DFT results

Formula & Case & Method & Remark & Highest zone-center phonon [cm-1] \\
\hline
Ru & - & PET-MAD-S 1.6 (machine-learned potential) & without LO-TO splitting & 228 \\
cubic perovskite Br3CsSn & +1% uniaxial strain along [110] & DFT (PBE) & without LO-TO splitting & 42 \\